Calculated properties

Formula & Space group & System & Method & Result \\
\hline
F$_{3}$KSn & R-3, no. 148 & - & HSE06 & computed largest spacing between adjacent energy levels near the Fermi level 4.945 eV; computed HOMO-LUMO energy gap ΔE$_{HL}$ 4.945 eV \\
A15 AuTa$_{3}$ & - & Re$_{\mathrm{Ta}}$ defect, 1/24 substitution & PBEsol & mean density of states in a window of roughly ±0.4 eV centred on E$_{F}$ 1.065 states/eV per atom \\